Simulation summary

An F atom (bonded to 2 Ti of the surface) of reacted MoF6 (split into F5MoO (with O from the slab, on Ti) and F (on Ti)) on hydroxylated anatase TiO₂ (001) facet with 4.7 singly coordinated OH groups per nm² (adsorbed at a surface density of 0.78 × 10¹⁴ per cm²) was studied in r2SCAN ΔSCF on r2SCAN+rVV10 geometries (remark: not checked against measurements; the real surface's full reconstruction is left out; other products may be lower), where its core-level F 1s binding-energy shift (relative to F bonded to Mo in gaseous MoF6) equals -2.76 eV, its initial-state part of the F 1s shift (relative to F bonded to Mo in gaseous MoF6) equals -1.48 eV and its final-state (screening) part of the F 1s shift (relative to F bonded to Mo in gaseous MoF6) equals -1.28 eV.